{"formula": "zinc-blende AlAs", "sg": "F-43m", "case": "Zn on Al's site, charge -1", "xc": "r2SCAN", "remark": "such values missed their lab check, which had only other elements; one k-point can split like atoms by about 0.3 eV", "mean initial-state Al 2p binding energy shift of 12 atoms at 4.0 Å from the defect centre, relative to the pristine crystal [eV]": -0.37}
{"formula": "corundum (Al2O3)", "case": "Zn_Al–Zr_Al complex, q = 0", "xc": "r2SCAN", "remark": "such values missed their lab check, which had only other elements", "initial-state chemical shift of the aluminum 2p binding energy for one atom 2.8 Å from the centre of the defect, referenced to the perfect lattice [eV]": -0.09, "mean initial-state Al 2p binding energy shift of 2 atoms at 2.9 Å from the defect centre, relative to the pristine crystal [eV]": -0.09, "mean initial-state Al 2p binding energy shift of 2 atoms at 3.0 Å from the defect centre, relative to the pristine crystal [eV]": 0.03}
{"formula": "wurtzite AlN", "sg": "P63mc", "case": "B on Al's site next to Ge on Al's site, charge +1", "xc": "r2SCAN", "remark": "such values missed their lab check, which had only other elements", "mean initial-state Al 2p binding energy shift of 2 atoms at 2.6 Å from the defect centre, relative to the pristine crystal [eV]": 0.63, "initial-state chemical shift of the aluminum 2p binding energy for one atom 3.8 Å from the centre of the defect, referenced to the perfect lattice [eV]": 0.44, "mean initial-state Al 2p binding energy shift of 2 atoms at 4.0 Å from the defect centre, relative to the pristine crystal [eV]": 0.44, "mean initial-state Al 2p binding energy shift of 2 atoms at 4.3 Å from the defect centre, relative to the pristine crystal [eV]": 0.40}